Calculated properties

intermetallic NbCu2 (100) [I4/mmm, tetragonal], 6.8 Å thick layer / GGA-PBEsol / calculated electronic band gap: 0.00 eV
strontium manganese nickel germanide (Sr2MnNi3Ge4) [C222, orthorhombic] / GGA-PBEsol (remark: doubtful: it relaxed to a cell whose proportions differ from the given one's by over 8%) / density of states within about 0.4 eV of the Fermi energy: 0.621 states/eV per atom / spin polarisation in the vicinity of the Fermi level: -0.13 % / maximum spin magnetic moment on a single atom: 2.775 μB
TiTaW2 [F-43m], (110) surface, 11.2 Å film / GGA-PBEsol / surface energy per unit area: 2.79 J/m²
AlNaPH [P6_3mc, hexagonal], neutral copper interstitial defect, periodic cell with 72 atoms / r2SCAN meta-GGA (remark: doubtful) / total spin moment m_s of the cell: 0.157 μB / maximum spin magnetic moment on a single atom: 0.001 μB
intermetallic Au2AgIn2Sn [P-4m2, tetragonal], zinc substitutional on gold, 1 out of 8 / GGA-PBEsol / density of states within about 0.4 eV of the Fermi energy: 0.347 states/eV per atom
tantalum nickel telluride (TaNi2Te3) [P2_1/m, monoclinic], 2D slab, number of layers: 1 / r2SCAN+rVV10 / calculated electronic band gap: 0.00 eV
CaYAgS3 [P21/m], (001) surface, 8.8 Å film / DFT-LDA / ionisation energy: 5.37 eV
ordered GaTe0.5Se0.5 [P6_3mc, hexagonal], antimony substitutional on tellurium, doped with 25% antimony and biaxially strained by +0.8% in the (0001) plane / rev-vdW-DF2 / cell parameter a: 3.987 Å / unit-cell edge length c: 16.29 Å / avg. dopant–NN distance (3 neighbors): 2.725 Å / change in average atomic volume: -0.558 %
lanthanum hafnium arsenide (La4HfAs5) [I4, tetragonal], (110) face, 13.3 Å thick layer / MS1 / E_vac − E_F: 2.60 eV
intermetallic LaYRuPd [F-43m, cubic], silver substitutional on ruthenium, 1 out of 8 / GGA-PBEsol (remark: doubtful) / energy of substitution: -0.34 eV
sodium thallium arsenide (Na2TlAs) [P2_1/m, monoclinic], (010) face, 11.3 Å thick layer / r2SCAN meta-GGA / surface energy per unit area: 0.41 J/m²
ordered Sc0.25Al0.75N [P-43m, cubic] / r2SCAN meta-GGA / bulk modulus B: 190 GPa